Relaxed structures from a DFT study of these cases:
- Al on In's site with added F near the interface of amorphous HfO2 on amorphous In2O3
- Al on In's site near the interface of amorphous HfO2 on amorphous In2O3

They can include metastable forms and reference structures, such as a clean host or a free molecule. Learned potentials proposed many of the starting structures, and made any amorphous part.

A periodic cell (AlFHf40In51O158, charge +1), relaxed in r2SCAN:
251
Lattice="11 0 0 0 11 0 0 0 26.2338" pbc="T T T"
O 10.909 9.526 0.03
Hf 5.426 5.591 0.215
Hf 7.712 8.224 0.215
O 5.863 9.547 0.227
O 9.517 7.218 0.294
O 10.929 4.61 0.442
In 9.823 0.256 0.612
O 1.085 0.871 0.555
O 3.781 6.596 0.564
O 7.729 0.912 0.725
In 1.719 5.763 0.75
O 2.693 3.744 0.981
O 2.814 9.728 1.146
In 5.724 0.419 1.359
In 0.754 2.922 1.368
In 4.369 8.391 1.503
O 3.773 1.341 1.571
O 6.461 7.399 1.723
O 8.669 9.418 1.671
O 9.911 2.008 1.858
In 10.677 8.416 1.939
In 7.935 2.888 1.988
O 5.509 4.735 2.013
O 1.455 7.364 2.191
In 2.14 0.204 2.466
O 6.085 2.11 2.609
In 4.178 3.153 2.658
O 1.003 4.843 2.883
O 8.183 4.71 3.106
O 0.193 10.261 3.111
O 5.591 10.196 3.159
O 1.361 2.008 3.276
In 7.427 9.148 3.297
In 6.406 6.004 3.415
O 4.241 7.532 3.475
In 10.115 5.389 3.574
O 9.892 7.489 3.715
In 10.285 1.429 3.879
In 2.343 6.512 3.857
O 8.248 1.966 4.025
O 3.47 4.563 4.167
In 6.323 0.96 4.508
O 2.685 10.575 4.491
O 4.313 2.04 4.595
In 1.546 3.648 4.645
O 7.058 7.603 4.559
O 10.399 3.462 4.718
In 4.247 9.073 4.93
O 7.883 10.416 4.884
In 0.812 9.649 5.08
In 8.233 3.646 5.332
O 6.35 5.051 5.363
O 2.238 8.091 5.381
O 1.252 5.619 5.586
In 8.891 7.558 5.646
O 10.699 0.507 5.692
O 9.185 5.525 5.664
In 4.763 3.743 5.78
In 3.21 0.907 6.093
O 6.679 2.441 6.13
O 5.112 10.736 6.111
O 1.815 2.594 6.446
O 10.346 8.897 6.463
In 8.977 10.583 6.606
O 4.613 7.968 6.753
In 10.704 4.946 6.985
In 6.006 6.367 7.058
In 2.6 6.741 7.055
O 4.16 5.223 7.249
O 7.539 7.897 7.231
O 4.221 2.378 7.416
O 9.665 3.093 7.442
In 0.305 1.577 7.525
O 1.878 10.88 7.528
In 6.018 1.371 7.766
In 5.77 9.332 7.998
O 7.429 10.802 8.004
O 1.5 5.022 8.15
O 10.027 6.461 8.315
O 10.127 0.049 8.387
In 2.868 3.559 8.45
O 7.243 5.16 8.533
In 0.317 9.213 8.545
O 1.7 7.681 8.681
O 4.716 0.024 8.892
In 8.199 7.146 9.124
In 8.661 3.455 9.301
O 5.968 7.681 9.302
O 1.474 2.115 9.354
In 2.672 0.263 9.509
O 6.628 2.373 9.519
In 0.606 6.039 9.726
O 9.559 8.784 9.738
In 5.948 4.418 9.978
In 8.666 10.786 9.978
O 3.971 4.085 10.13
O 10.332 4.381 10.073
O 1.269 10.008 10.387
O 6.732 9.969 10.528
O 9.305 1.796 10.617
In 5.597 0.722 10.785
F 4.1 9.023 10.829
Al 5.946 8.348 11.02
In 0.294 2.824 11.07
O 7.725 7.379 11.234
O 3.61 0.98 11.254
O 7.666 4.234 11.277
O 1.569 4.682 11.461
O 0.599 7.17 11.481
O 5.589 5.635 11.771
O 4.812 6.898 11.791
In 9.699 8.254 11.822
In 2.044 8.709 11.756
In 3.524 4.853 12.053
O 9.04 10.265 12.073
O 6.758 1.123 12.418
In 8.263 2.578 12.428
O 0.947 1.552 12.731
In 7.669 5.822 12.689
O 5.986 8.801 12.827
O 10.186 3.641 12.865
In 3.046 1.835 13.027
In 0.216 5.466 12.979
O 4.464 3.299 13.134
O 9.483 6.739 13.308
O 0.25 9.019 13.324
In 7.271 10.31 13.35
In 10.477 10.927 13.437
O 3.155 8.754 13.479
O 9.27 1.543 14.036
O 3.846 5.727 13.998
Hf 4.802 7.647 14.076
O 7.231 3.506 14.198
O 1.533 3.97 14.184
O 6.419 6.102 14.337
O 3.768 0.685 14.546
Hf 0.142 2.63 14.611
O 8.8 9.343 14.705
Hf 5.326 4.159 14.8
O 0.684 6.38 14.825
In 2.328 10.167 14.826
O 0.643 0.504 15.145
O 6.957 0.358 15.197
Hf 10.428 7.997 15.194
Hf 2.39 5.488 15.538
O 5.969 8.374 15.476
Hf 7.969 2.207 15.647
O 9.702 3.629 15.67
O 1.178 8.788 15.815
O 3.557 3.777 15.905
O 9.047 6.505 16.119
O 3.38 7.159 16.12
Hf 4.917 0.55 16.292
O 5.903 2.583 16.253
Hf 7.02 6.903 16.341
O 3.693 9.886 16.485
O 9.247 0.818 16.614
O 0.938 2.474 16.584
O 5.73 5.306 16.587
Hf 8.157 10.091 16.567
O 9.936 9.056 16.976
Hf 9.355 4.791 17.268
Hf 0.177 0.805 17.438
O 1.822 5.06 17.411
Hf 2.462 8.477 17.365
O 8.053 3.243 17.491
O 6.341 10.836 17.531
O 7.4 8.421 17.582
O 3.658 1.23 17.676
Hf 2.599 3.108 17.672
Hf 6.263 4.023 17.998
O 0.789 7.417 18.135
O 1.323 10.265 18.1
O 7.606 5.674 18.213
O 4.418 3.53 18.541
O 10.613 4.488 18.744
O 8.576 10.242 18.829
O 1.503 1.662 18.949
O 10.09 1.563 19.033
Hf 10.275 8.652 18.982
Hf 6.59 9.663 19.131
O 3.202 8.981 19.265
Hf 2.922 0.106 19.392
Hf 1.264 5.819 19.361
O 5.83 7.863 19.514
O 2.138 3.871 19.649
O 3.214 6.226 19.629
O 9.08 7.302 19.82
O 4.974 10.732 19.885
Hf 0.232 2.954 20.117
O 6.178 4.491 20.076
Hf 7.176 6.433 20.213
Hf 8.966 0.575 20.424
O 10.557 10.011 20.43
Hf 4.112 3.693 20.516
O 7.228 1.806 20.574
O 0.506 7.545 20.624
Hf 4.047 7.631 20.616
O 3.686 1.715 20.767
O 7.208 10.255 21.045
O 0.308 4.975 21.155
O 2.015 10.732 21.236
O 9.594 2.511 21.322
O 8.469 5.174 21.278
Hf 5.636 0.795 21.501
O 5.524 6.603 21.606
Hf 7.489 3.501 21.802
Hf 9.91 6.595 21.843
Hf 0.908 9.14 21.852
O 1.1 2.497 21.976
O 3.223 4.741 21.969
O 7.849 7.62 21.969
O 5.401 2.879 22.119
O 2.799 8.017 22.152
O 9.284 0.178 22.396
O 10.037 8.566 22.693
O 4.291 10.946 22.721
Hf 2.511 1.097 22.809
Hf 8.054 9.588 22.891
Hf 1.33 4.488 23.001
O 6.528 4.76 23.237
O 0.586 6.47 23.231
Hf 10.257 1.803 23.265
Hf 6.627 6.771 23.424
O 6.803 0.315 23.514
O 8.242 2.775 23.483
Hf 4.478 4.417 23.586
O 0.832 0.565 23.746
O 6.197 8.809 23.652
O 3.026 2.843 23.799
O 9.112 6.322 23.891
O 1.192 9.013 23.915
O 10.777 3.678 23.999
Hf 2.675 7.309 24.134
O 4.687 6.404 24.157
O 2.54 5.245 24.448
Hf 5.065 10.319 24.528
Hf 10.476 7.891 24.732
O 3.153 0.459 24.85
O 8.603 9.072 24.82
O 9.398 1.144 25.011
O 3.561 8.943 24.961
Hf 7.458 1.782 25.073
In 9.396 4.754 25.291
O 5.496 1.174 25.548
O 4.961 3.907 25.502
O 6.929 6.581 25.509
Hf 1.823 10.135 25.595
O 1.255 7.311 25.651
In 3.544 2.284 25.858
O 7.875 3.582 26.15

A periodic cell (AlFHf40In51O158, net moment 1 μB), relaxed in r2SCAN:
251
Lattice="11 0 0 0 11 0 0 0 26.2338" pbc="T T T"
O 10.893 9.521 0.024
Hf 5.392 5.573 0.201
Hf 7.709 8.222 0.225
O 5.848 9.533 0.222
O 9.509 7.219 0.291
O 10.948 4.598 0.381
O 1.08 0.872 0.543
In 9.824 0.255 0.62
O 3.771 6.594 0.599
O 7.728 0.894 0.725
In 1.706 5.766 0.739
O 2.697 3.74 0.974
O 2.801 9.726 1.135
In 5.728 0.408 1.363
In 0.746 2.929 1.352
In 4.366 8.399 1.523
O 3.774 1.332 1.573
O 8.643 9.409 1.695
O 6.472 7.442 1.773
O 9.897 2.017 1.851
In 10.645 8.421 1.949
In 7.93 2.906 1.983
O 5.531 4.729 1.997
O 1.418 7.362 2.176
In 2.128 0.207 2.459
O 6.09 2.104 2.603
In 4.188 3.152 2.644
O 0.974 4.836 2.847
O 8.256 4.789 2.904
O 0.168 10.284 3.081
O 5.579 10.201 3.163
O 1.343 2.018 3.251
In 7.396 9.116 3.335
In 6.524 5.959 3.378
O 4.196 7.586 3.49
In 10.111 5.416 3.584
In 2.332 6.536 3.838
O 9.896 7.531 3.761
In 10.272 1.469 3.876
O 8.239 2.044 4.048
O 3.467 4.566 4.125
In 6.307 0.972 4.524
O 2.632 10.622 4.511
O 4.315 2.03 4.595
In 1.556 3.659 4.606
O 7.063 7.553 4.607
O 10.414 3.485 4.759
O 7.845 10.449 4.884
In 4.179 9.102 4.955
In 0.752 9.677 5.057
O 6.381 4.969 5.304
O 2.193 8.126 5.364
In 8.274 3.59 5.499
O 1.246 5.641 5.529
O 9.147 5.53 5.608
O 10.665 0.554 5.686
In 8.904 7.566 5.733
In 4.736 3.742 5.765
In 3.196 0.928 6.142
O 5.045 10.707 6.144
O 6.676 2.389 6.171
O 1.813 2.626 6.408
O 10.289 8.986 6.46
In 8.918 10.656 6.627
O 4.578 7.979 6.801
In 10.719 4.971 6.915
In 6.016 6.374 6.91
In 2.592 6.776 7.032
O 4.153 5.272 7.149
O 7.429 7.971 7.236
O 4.201 2.436 7.42
In 0.303 1.675 7.508
O 9.585 3.192 7.454
O 1.856 10.946 7.594
In 6.021 1.488 7.893
In 5.674 9.426 8.011
O 1.498 5.08 8.124
O 7.379 10.843 8.054
O 9.932 6.489 8.159
O 10.091 0.215 8.353
In 2.9 3.647 8.521
O 7.177 5.314 8.511
In 0.356 9.403 8.519
O 1.603 7.766 8.553
O 4.684 0.167 8.959
In 8.154 7.306 9.097
O 1.449 2.202 9.328
In 8.687 3.62 9.398
In 2.64 0.371 9.631
O 6.624 2.514 9.6
In 0.495 6.202 9.583
O 6.01 8.102 9.589
O 9.586 8.94 9.637
In 8.729 10.922 9.996
O 4.027 4.236 10.112
O 10.435 4.46 10.108
In 6.002 4.618 10.099
O 1.282 10.028 10.413
O 9.341 1.903 10.653
O 6.822 10.392 10.802
In 5.429 0.974 10.876
F 4.201 9.579 11.011
In 0.346 2.858 11.121
O 8.33 7.101 11.095
O 3.47 7.236 11.226
Al 5.152 7.951 11.179
O 3.482 1.369 11.302
O 7.713 4.287 11.345
O 0.573 7.089 11.437
O 5.698 6.143 11.545
O 1.724 4.445 11.758
In 9.848 8.296 11.772
In 2.093 8.654 11.751
In 3.649 5.304 11.952
O 9.05 10.245 12.054
O 6.769 1.08 12.441
In 8.278 2.627 12.466
In 7.575 6.048 12.652
O 0.873 1.537 12.806
O 10.201 3.673 12.939
In 0.196 5.494 12.907
O 5.823 8.475 12.857
In 2.91 2.343 13.092
O 4.529 3.641 13.072
In 7.17 10.091 13.173
O 0.33 9.055 13.271
O 9.532 6.852 13.445
O 3.161 8.982 13.536
In 10.377 10.889 13.495
O 9.231 1.537 14.046
O 3.96 6.01 14.106
O 7.17 3.313 14.205
O 1.619 3.833 14.328
O 6.664 5.916 14.495
O 3.631 0.978 14.551
Hf 0.092 2.611 14.626
Hf 4.55 7.988 14.596
O 8.849 9.349 14.613
In 2.233 10.378 14.733
Hf 5.422 4.21 14.793
O 0.789 6.351 14.76
O 6.875 0.255 15.088
Hf 10.454 7.939 15.125
O 0.511 0.511 15.219
Hf 2.458 5.454 15.514
O 6.295 8.41 15.518
Hf 7.933 2.095 15.668
O 9.633 3.549 15.7
O 1.199 8.82 15.731
O 3.625 3.793 15.925
O 3.862 9.707 16.064
Hf 4.907 0.569 16.157
O 9.159 6.43 16.221
O 5.897 2.522 16.288
O 3.416 7.151 16.271
Hf 7.133 6.782 16.385
Hf 8.052 9.944 16.455
O 9.149 0.69 16.611
O 0.877 2.458 16.647
O 5.724 5.297 16.678
O 9.919 9.032 16.922
Hf 9.357 4.685 17.31
Hf 2.374 8.53 17.325
Hf 0.11 0.768 17.416
O 1.831 5.035 17.388
O 8.026 3.153 17.535
O 6.273 10.726 17.457
O 3.607 1.091 17.59
Hf 2.594 3.073 17.638
O 7.497 8.317 17.68
Hf 6.245 3.945 18.013
O 1.402 10.312 17.981
O 0.802 7.433 18.113
O 7.639 5.583 18.253
O 4.421 3.355 18.561
O 10.638 4.455 18.768
O 8.545 10.221 18.83
Hf 10.159 8.591 18.922
O 1.499 1.63 18.971
O 10.064 1.556 19.022
Hf 6.581 9.645 19.098
O 3.21 8.991 19.204
Hf 1.272 5.797 19.34
Hf 2.924 0.109 19.387
O 5.818 7.846 19.516
O 2.143 3.851 19.625
O 3.216 6.192 19.641
O 9.066 7.227 19.851
O 4.971 10.735 19.874
Hf 0.242 2.917 20.116
O 6.125 4.472 20.083
Hf 7.145 6.401 20.213
O 10.559 9.955 20.338
Hf 8.949 0.552 20.404
Hf 4.094 3.657 20.515
O 7.218 1.784 20.569
O 0.489 7.483 20.6
Hf 4.036 7.627 20.588
O 3.661 1.683 20.795
O 7.186 10.233 21.042
O 0.315 4.937 21.159
O 1.987 10.698 21.235
O 9.593 2.476 21.318
O 8.444 5.136 21.282
Hf 5.629 0.762 21.502
O 5.488 6.595 21.614
Hf 7.469 3.469 21.805
Hf 9.898 6.548 21.83
Hf 0.88 9.096 21.802
O 1.097 2.462 21.98
O 3.202 4.705 21.972
O 7.821 7.587 21.968
O 5.388 2.848 22.125
O 2.775 7.996 22.121
O 9.302 0.126 22.365
O 10.015 8.528 22.661
O 4.282 10.908 22.715
Hf 2.503 1.062 22.806
Hf 8.038 9.557 22.874
Hf 1.317 4.456 23.001
O 6.511 4.739 23.238
O 0.57 6.444 23.231
Hf 10.248 1.767 23.255
Hf 6.606 6.752 23.431
O 6.796 0.286 23.507
O 8.229 2.734 23.471
Hf 4.46 4.393 23.582
O 6.182 8.786 23.651
O 0.829 0.555 23.772
O 3.011 2.817 23.803
O 9.091 6.301 23.892
O 1.164 8.999 23.881
O 10.751 3.647 23.978
Hf 2.649 7.293 24.104
O 4.668 6.38 24.17
O 2.524 5.231 24.445
Hf 5.053 10.295 24.529
Hf 10.459 7.876 24.717
O 3.152 0.432 24.847
O 8.59 9.049 24.807
O 3.539 8.92 24.938
O 9.386 1.106 24.999
Hf 7.451 1.75 25.07
In 9.382 4.726 25.274
O 5.489 1.152 25.547
O 4.943 3.885 25.497
O 6.901 6.579 25.531
O 1.25 7.32 25.636
Hf 1.802 10.113 25.576
In 3.526 2.258 25.858
O 7.868 3.55 26.121

A periodic cell (AlFHf40In51O158, charge +2, net moment 1 μB), relaxed in r2SCAN:
251
Lattice="11 0 0 0 11 0 0 0 26.2338" pbc="T T T"
O 10.874 9.425 0.098
O 9.495 7.039 0.196
Hf 7.732 8.103 0.206
O 5.885 9.412 0.188
Hf 5.545 5.438 0.337
O 0.022 4.525 0.47
In 1.855 5.622 0.545
In 9.805 0.188 0.569
O 1.087 0.736 0.588
O 7.744 0.824 0.701
O 3.898 6.439 0.653
O 2.73 3.625 1.013
O 2.745 9.517 1.247
In 0.785 2.778 1.274
In 5.783 0.249 1.38
In 4.464 8.295 1.545
O 3.819 1.211 1.637
O 6.535 7.179 1.737
O 8.632 9.267 1.711
O 9.909 1.928 1.84
In 7.929 2.827 1.997
O 5.649 4.464 2.086
O 1.412 7.205 2.129
In 10.672 8.472 2.059
In 2.154 0.134 2.515
O 6.174 1.841 2.683
O 8.387 4.785 2.673
In 4.284 2.949 2.797
O 1.09 5.074 2.953
O 5.519 9.82 2.992
O 1.393 2.049 3.228
O 0.25 10.254 3.23
In 6.677 5.745 3.381
In 7.414 8.965 3.375
O 4.223 7.43 3.492
In 10.115 5.344 3.599
O 9.882 7.462 3.724
In 10.295 1.456 3.854
In 2.401 6.516 3.93
O 8.292 2.192 4.092
O 3.545 4.461 4.202
O 2.777 10.726 4.539
In 6.502 0.974 4.676
O 10.537 3.504 4.73
In 1.641 3.595 4.685
O 7.139 7.34 4.651
O 4.598 2.052 4.818
In 4.208 9.109 4.794
O 7.974 10.376 4.782
In 0.916 9.917 5.341
O 6.549 4.689 5.354
O 2.218 8.164 5.354
O 10.568 0.717 5.726
O 9.271 5.541 5.675
O 1.505 5.59 5.688
In 9.14 7.625 5.73
In 8.474 3.462 5.769
In 4.697 3.846 5.92
O 5.261 10.592 5.959
In 3.464 0.828 6.369
O 7.392 1.744 6.537
O 2.018 2.576 6.497
In 6.305 6.49 6.541
O 10.3 9.131 6.528
O 4.691 7.94 6.574
In 8.809 10.834 6.683
In 10.909 5.044 6.995
In 2.763 6.876 7.09
O 7.582 8.061 7.197
O 1.704 10.795 7.266
O 4.505 5.447 7.382
In 0.398 1.65 7.524
O 4.444 2.524 7.542
O 9.779 3.324 7.553
In 5.651 9.346 7.871
In 6.134 1.366 8.223
O 1.731 5.058 8.241
O 10.259 6.633 8.169
O 7.354 10.604 8.302
O 4.414 0.047 8.438
O 10.072 0.301 8.393
O 7.39 5.543 8.423
O 1.763 7.822 8.627
In 0.441 9.46 8.551
In 2.983 3.507 8.684
In 8.489 7.385 8.967
O 1.561 2.095 9.385
O 6.684 2.935 9.369
In 8.568 3.851 9.441
In 5.604 5.758 9.453
O 5.59 7.939 9.457
In 0.765 6.169 9.702
O 9.676 9.048 9.731
In 3.004 0.33 9.947
In 8.742 0.04 10.036
O 4.244 4.345 10.152
O 10.345 4.6 10.195
O 1.383 10.169 10.409
O 6.712 0.437 10.731
O 9.371 2.02 10.688
F 4.204 9.737 10.931
O 8.118 7.207 10.969
In 0.351 2.907 11.057
O 3.775 1.74 11.245
In 5.564 2.891 11.173
Al 4.967 8.1 11.179
O 3.311 7.358 11.257
O 0.43 7.197 11.44
O 7.4 4.234 11.482
O 1.675 4.692 11.53
O 5.561 6.318 11.524
In 9.654 8.319 11.795
In 1.89 8.727 11.813
O 6.72 1.178 12.044
In 3.606 5.434 12.001
O 8.775 10.265 12.092
In 8.412 2.732 12.488
In 7.435 6.09 12.556
O 0.936 1.62 12.76
In 0.121 5.582 12.844
O 5.708 8.641 12.793
O 10.248 3.73 12.945
O 4.582 3.696 12.992
In 2.937 2.331 13.101
O 0.191 9.092 13.238
In 6.947 10.241 13.186
O 9.404 6.862 13.395
O 3.074 9.086 13.507
In 10.165 10.821 13.619
O 9.237 1.586 14.038
O 3.928 6.06 14.091
O 7.088 3.184 14.17
O 1.675 3.875 14.204
O 6.681 5.843 14.468
O 3.647 1.006 14.551
Hf 0.135 2.645 14.581
Hf 4.432 8.073 14.62
O 8.826 9.349 14.644
O 0.737 6.354 14.722
Hf 5.437 4.21 14.832
In 2.181 10.45 14.753
O 6.846 0.291 15.033
Hf 10.397 7.925 15.148
O 0.463 0.554 15.178
O 6.227 8.379 15.429
Hf 2.424 5.467 15.49
Hf 7.943 2.127 15.695
O 9.628 3.551 15.687
O 1.139 8.849 15.699
O 3.614 3.817 15.885
O 3.823 9.737 16.043
Hf 4.882 0.609 16.189
O 9.131 6.437 16.194
O 3.348 7.19 16.239
O 5.897 2.543 16.32
Hf 7.098 6.79 16.345
Hf 8.046 9.953 16.47
O 9.141 0.694 16.59
O 0.909 2.495 16.586
O 5.709 5.299 16.668
O 9.875 8.996 16.933
Hf 9.347 4.707 17.304
Hf 2.304 8.561 17.32
Hf 0.102 0.838 17.417
O 1.817 5.059 17.368
O 6.271 10.764 17.432
O 8.028 3.173 17.543
O 3.586 1.12 17.594
O 7.417 8.338 17.62
Hf 2.581 3.117 17.655
Hf 6.242 3.963 18.037
O 1.356 10.352 17.955
O 0.774 7.445 18.101
O 7.622 5.604 18.232
O 4.401 3.401 18.56
O 10.629 4.471 18.759
O 8.527 10.219 18.816
O 1.48 1.678 18.944
Hf 10.149 8.612 18.945
O 10.046 1.574 19.018
Hf 6.556 9.666 19.094
O 3.176 9.027 19.164
Hf 2.9 0.136 19.402
Hf 1.249 5.821 19.353
O 5.803 7.87 19.482
O 2.125 3.884 19.633
O 3.186 6.223 19.635
O 9.031 7.261 19.84
O 4.947 10.734 19.88
Hf 0.22 2.943 20.131
O 6.115 4.474 20.085
Hf 7.13 6.417 20.207
O 10.54 9.983 20.35
Hf 8.929 0.558 20.413
Hf 4.076 3.672 20.533
O 7.193 1.785 20.571
O 0.464 7.504 20.588
Hf 4.019 7.67 20.551
O 3.649 1.696 20.776
O 7.176 10.23 21.038
O 0.287 4.944 21.17
O 1.965 10.726 21.228
O 9.576 2.482 21.316
O 8.43 5.138 21.252
Hf 5.61 0.765 21.518
O 5.463 6.613 21.547
Hf 7.447 3.479 21.804
Hf 9.877 6.544 21.835
Hf 0.86 9.118 21.812
O 1.087 2.492 21.992
O 3.175 4.69 22.014
O 7.804 7.569 21.98
O 5.363 2.842 22.132
O 2.761 8.053 22.08
O 9.272 0.135 22.372
O 10.007 8.523 22.661
O 4.255 10.925 22.742
Hf 2.466 1.057 22.845
Hf 8.032 9.548 22.882
Hf 1.288 4.447 23.026
O 6.469 4.745 23.208
O 0.636 6.468 23.211
Hf 10.221 1.795 23.258
Hf 6.502 6.761 23.387
O 6.776 0.278 23.522
O 8.188 2.717 23.463
Hf 4.445 4.359 23.618
O 6.159 8.792 23.613
O 0.783 0.573 23.751
O 3.02 2.775 23.855
O 9.185 6.26 23.867
O 1.156 9.013 23.89
O 10.73 3.664 24.026
O 4.569 6.388 24.019
Hf 2.639 7.279 24.034
O 2.478 5.199 24.533
Hf 5.039 10.263 24.531
Hf 10.469 7.83 24.702
O 8.598 9.004 24.817
O 3.116 0.356 24.917
O 9.375 1.119 24.999
O 3.546 8.859 24.951
Hf 7.438 1.744 25.07
In 9.403 4.8 25.413
O 4.978 3.854 25.519
O 6.857 6.525 25.458
O 5.489 1.089 25.594
O 1.304 7.336 25.649
Hf 1.831 9.973 25.658
In 3.588 2.183 25.904
O 7.848 3.553 26.146

A periodic cell (AlFHf40In51O158, net moment 1 μB), relaxed in r2SCAN:
251
Lattice="11 0 0 0 11 0 0 0 26.2338" pbc="T T T"
O 10.897 9.508 0.05
O 9.536 7.157 0.242
Hf 7.715 8.213 0.207
O 5.916 9.501 0.207
O 0.047 4.599 0.403
Hf 5.569 5.533 0.361
In 9.872 0.278 0.618
O 1.09 0.819 0.61
In 1.841 5.748 0.59
O 3.921 6.541 0.63
O 7.765 0.909 0.745
O 2.747 3.704 1.026
O 2.864 9.633 1.194
In 5.77 0.345 1.392
In 0.786 2.942 1.456
O 3.799 1.266 1.609
In 4.472 8.351 1.622
O 6.532 7.259 1.742
O 8.67 9.326 1.701
O 9.921 2.013 1.919
In 10.68 8.314 1.957
In 7.929 2.857 2.071
O 5.595 4.598 2.117
O 1.452 7.213 2.154
In 2.149 0.121 2.505
O 6.119 1.969 2.704
In 4.212 3.045 2.723
O 0.981 4.702 2.946
O 8.239 4.714 3.036
O 5.572 9.966 3.063
O 0.208 10.144 3.101
O 1.369 1.916 3.314
In 7.462 9.027 3.345
In 6.471 5.887 3.527
O 4.274 7.381 3.542
In 10.124 5.306 3.676
In 2.347 6.38 3.832
O 9.92 7.425 3.794
In 10.29 1.411 3.932
O 8.248 1.951 4.148
O 3.504 4.441 4.209
O 2.664 10.458 4.514
In 6.308 0.865 4.639
O 4.319 1.911 4.654
In 1.588 3.54 4.691
O 7.089 7.514 4.652
O 10.434 3.393 4.844
O 7.839 10.35 4.903
In 4.219 8.921 5.001
In 0.775 9.526 5.077
O 2.228 7.974 5.376
O 6.379 4.884 5.454
In 8.237 3.479 5.597
O 1.265 5.526 5.582
O 10.683 0.403 5.687
O 9.151 5.408 5.717
In 8.886 7.436 5.782
In 4.77 3.575 5.871
In 3.2 0.754 6.142
O 5.077 10.56 6.106
O 6.634 2.259 6.317
O 1.812 2.453 6.457
O 10.282 8.841 6.482
In 8.941 10.557 6.624
O 4.62 7.818 6.842
In 10.743 4.763 6.962
In 2.587 6.614 7.058
In 5.973 6.158 7.203
O 4.128 5.06 7.269
O 9.605 2.945 7.418
O 7.465 7.735 7.412
In 0.305 1.455 7.547
O 4.161 2.195 7.506
O 1.83 10.762 7.541
O 7.386 10.732 8.036
In 5.929 1.277 8.079
O 1.51 4.873 8.133
In 5.789 9.171 8.072
O 10.143 6.402 8.165
O 10.071 10.968 8.394
In 2.883 3.443 8.569
O 7.312 4.989 8.597
O 1.684 7.579 8.646
In 0.259 9.087 8.573
O 4.649 10.776 8.984
In 8.386 6.845 9.134
In 8.608 3.242 9.307
O 5.774 7.108 9.335
O 1.407 2.042 9.384
In 2.537 0.148 9.539
O 6.707 2.374 9.616
In 0.638 5.935 9.697
O 9.469 8.665 9.703
O 10.237 4.298 9.953
In 8.566 10.609 9.961
O 4.006 3.967 10.198
In 5.994 4.378 10.195
O 6.677 9.28 10.165
O 1.064 9.948 10.386
F 3.645 8.884 10.621
O 9.215 1.603 10.707
Al 6.243 7.644 11.03
In 0.221 2.906 11.117
In 5.105 10.423 11.127
O 3.492 0.712 11.306
O 1.561 4.684 11.323
O 7.917 6.933 11.253
O 0.344 7.157 11.336
O 7.651 4.006 11.438
O 5.363 6.087 11.384
In 9.598 8.194 11.839
In 1.851 8.691 11.848
In 3.527 5.177 11.934
O 8.742 10.102 12.12
In 7.736 2.054 12.245
O 6.379 0.487 12.377
O 5.648 8.611 12.456
O 1.038 1.853 12.75
In 3.191 2.008 12.834
O 2.68 6.949 12.764
O 10.218 4.065 12.935
O 4.479 3.575 12.986
In 8.357 5.238 12.971
In 0.566 5.759 12.995
O 0.153 9.079 13.29
O 3.168 9.438 13.4
O 9.629 6.867 13.498
In 7.028 9.854 13.588
In 10.165 10.86 13.591
O 9.256 1.68 13.86
O 7.073 3.096 14.012
Hf 4.268 7.849 14.062
O 1.626 4.181 14.187
O 4.271 5.808 14.238
Hf 0.162 2.829 14.486
O 7 5.622 14.493
O 3.765 1.112 14.618
Hf 5.42 4.172 14.756
O 8.811 9.419 14.769
In 2.28 10.601 14.827
O 6.072 8.259 14.946
O 0.51 0.702 15.101
O 0.745 6.446 15.064
O 6.953 0.335 15.221
Hf 10.48 8.007 15.226
Hf 2.545 5.534 15.523
Hf 8.004 2.255 15.613
O 9.624 3.711 15.594
O 1.16 9.06 15.723
O 3.614 3.804 15.914
O 3.324 7.436 15.912
O 9.087 6.611 16.212
Hf 7.021 6.91 16.166
Hf 4.957 0.722 16.282
O 5.975 2.688 16.296
O 3.782 10.03 16.34
O 0.951 2.66 16.532
O 9.273 0.913 16.581
O 5.68 5.437 16.622
Hf 8.184 10.183 16.639
O 9.927 9.1 17.017
Hf 9.364 4.868 17.248
Hf 2.414 8.704 17.256
Hf 0.192 0.997 17.392
O 2.017 5.222 17.429
O 7.176 8.56 17.364
O 8.073 3.328 17.482
O 6.37 0.055 17.608
O 3.682 1.321 17.708
Hf 2.641 3.216 17.666
Hf 6.279 4.126 17.984
O 1.393 10.463 17.986
O 0.862 7.559 18.109
O 7.631 5.744 18.212
O 4.442 3.621 18.563
O 10.687 4.6 18.691
O 8.562 10.264 18.832
O 1.503 1.798 18.929
O 10.085 1.661 19.018
Hf 10.288 8.713 18.993
Hf 6.554 9.762 19.108
O 3.211 9.098 19.161
Hf 1.319 5.933 19.339
Hf 2.936 0.227 19.386
O 5.864 7.939 19.466
O 2.157 3.981 19.661
O 3.253 6.308 19.701
O 9.067 7.391 19.809
O 4.953 10.761 19.952
Hf 0.243 3.067 20.114
O 6.195 4.561 20.094
Hf 7.182 6.499 20.195
Hf 8.967 0.653 20.416
O 10.584 10.111 20.398
Hf 4.125 3.792 20.534
O 7.229 1.872 20.594
O 0.507 7.629 20.601
Hf 4.075 7.787 20.563
O 3.71 1.806 20.756
O 7.214 10.318 21.037
O 0.312 5.058 21.151
O 2.023 10.828 21.22
O 9.601 2.584 21.318
O 8.486 5.241 21.265
Hf 5.644 0.866 21.535
O 5.519 6.714 21.55
Hf 7.486 3.578 21.806
Hf 9.919 6.656 21.842
Hf 0.914 9.238 21.841
O 1.121 2.599 21.968
O 3.217 4.786 22.028
O 7.856 7.667 21.986
O 5.401 2.943 22.147
O 2.807 8.156 22.089
O 9.274 0.245 22.381
O 10.046 8.636 22.677
O 4.285 0.04 22.757
Hf 2.492 1.163 22.831
Hf 8.056 9.645 22.886
Hf 1.325 4.547 23.013
O 6.511 4.841 23.215
O 0.667 6.564 23.199
Hf 10.238 1.886 23.264
Hf 6.546 6.853 23.39
O 6.804 0.37 23.532
O 8.206 2.815 23.49
Hf 4.48 4.451 23.636
O 6.181 8.887 23.611
O 0.794 0.65 23.687
O 3.039 2.873 23.854
O 9.219 6.361 23.882
O 1.2 9.104 23.893
O 10.749 3.761 23.983
O 4.611 6.479 24.018
Hf 2.675 7.365 24.041
O 2.506 5.293 24.527
Hf 5.057 10.354 24.54
Hf 10.499 7.945 24.71
O 8.602 9.08 24.815
O 3.113 0.45 24.9
O 3.585 8.952 24.927
O 9.406 1.205 25.026
Hf 7.471 1.831 25.106
In 9.426 4.857 25.379
O 4.996 3.941 25.536
O 6.901 6.604 25.466
O 5.509 1.177 25.601
O 1.33 7.439 25.639
Hf 1.862 10.052 25.68
In 3.569 2.264 25.902
O 7.881 3.635 26.198
